Calculated properties

B3LYP-D4/C-PCM run on the first intermediate in the aqueous oxidation of the Si-Si bond of SiF3-SiH2F (a cluster model of silicon) by H2O2, 3 further explicit waters, etchant at 1 mol/L, multistep oxidation; at this point: with the bond whole finished: length of the Si–Si bond to the leaving group = 2.325 Å
r²SCAN on r²SCAN+rVV10 geometries run on α-cristobalite SiO2(101) with 4.9 single silanols per nm², C atom (in C2H6GaO3; bonded to 3 H and Ga) of the adsorbed product of the step O-GaMe2* + O3 → O-GaMe(OOOMe)* (earlier: GaMe3 binds at O-H and loses Me as CH4), coverage 0.61 per nm² (remark: the product may have lower forms) finished: Q_Bader of C (ground state) = -0.47 e, atoms-in-molecules (AIM) charge on C with the core vacancy present and its charge counted = -1.23 e, change in adsorbate Bader electron population from the ground state to the core-hole state (overestimates electron transfer) = 0.14
r²SCAN+rVV10 on r²SCAN geometries run on Ru (P63/mmc), cleavage through a sheet of Zr on Ru sites in the (0001) plane, 3.95 Zr per nm² or 1 per 4 primitive cells of the plane, neutral cell, cut between atomic planes 2.13 Å apart (remark: the same calculation in r2SCAN missed its lab check) finished: change in relaxed work of separation per Zr atom (bulk-to-surface segregation energy, negative if embrittling) = -1.03 eV, relative shift of the relaxed separation work from the pure-crystal value = -10.0 %
transition-state theory on r²SCAN+rVV10 run on pristine Pd(111) surface, reaction H2O → OH* + H* (dissociative adsorption), lateral cell area of 1.05 nm² (remark: this method missed its lab check on barriers; r2SCAN+rVV10's magnetism here may be an artefact) finished: log10 of the number of barrier crossings per second per free site from the gas at 1 Torr, 100 °C = -4.5, log10 of the number of barrier crossings per second per free site from the gas at 1 Torr, 200 °C = -3.0, log10 of the number of barrier crossings per second per free site from the gas at 1 Torr, 300 °C = -2.0, log10 of the number of barrier crossings per second per free site from the gas at 1 Torr, 400 °C = -1.2, common logarithm of the rate constant in s⁻¹ for the adsorbed reactant to cross the barrier at 100 °C = -1.7, common logarithm of the rate constant in s⁻¹ for the adsorbed reactant to cross the barrier at 200 °C = 1.1
rev-vdW-DF2 run on decomposition of surface-bound CCHCHCHCC to surface-bound CCCHCHCC and hydrogen adatom on Rh(100) finished: C-H bond length in the transition state (breaking bond) = 1.55 Å, transition-state imaginary-mode wavenumber with immobile slab atoms, sign dropped = 800 cm⁻¹, net QTAIM charge on the adsorbate in the transition state = -0.94 e, ΔZPE‡ (forward) = -0.16 eV
DFT-HSE06 run on w-AlN, gold substituting for aluminum (Au_Al), charge 0, spin 1, about C1 symmetry, nucleus: N with 3 Al at 1.86 to 1.89 Å and 1 Au at 2.18 Å, 2.18 Å from the atom with the most spin finished: smallest-magnitude principal value of the ¹⁴N hyperfine tensor = 1.05 MHz, ¹⁴N principal hyperfine coupling constant (middle by magnitude) = 2.08 MHz, principal ¹⁴N hyperfine coupling constant of largest magnitude = 31.1 MHz, core spin-polarisation contribution to the ¹⁴N Fermi contact term = -10.1 MHz
r²SCAN+rVV10 run on WS2 6-layer with stacking sequence AbA/BcB/AbA/CaC/AbA/BcB, stacking written from the bottom layer up, anion sites capitalized (remark: not checked against measurements) finished: site-averaged electrostatic potential difference φ_2 − φ_1 (layers indexed bottom to top) = -45.6 mV, net electron transfer from layer 1 to the overlying layer 2 = 1.65 ×10¹² cm⁻², site-averaged electrostatic potential difference φ_3 − φ_2 (layers indexed bottom to top) = 54.7 mV, net electron transfer from layer 2 to the overlying layer 3 = -1.71 ×10¹² cm⁻², site-averaged electrostatic potential difference φ_4 − φ_3 (layers indexed bottom to top) = 54.9 mV, net electron transfer from layer 3 to the overlying layer 4 = -1.72 ×10¹² cm⁻²
B3LYP-D4/C-PCM run on intermediate minimum along the reaction coordinate for Hf–O scission by H3PO4 in the water-solvated HfO2 model cluster Hf(OH)3-OHf(OH)3, 6 further explicit waters, etchant at 1 mol/L, a path on which the metal first binds the new group; at this point: with the bond whole and a new group other than water on the metal finished: Hf–O_LG distance (LG: leaving group) = 2.131 Å